When MgY2Ag (No. 123) is calculated with DFT (r2SCAN), the cell length a is 3.710 Å, the cell length c is 7.455 Å, the density is 5.016 g/cm³ and the mean NN distance is 3.187 Å.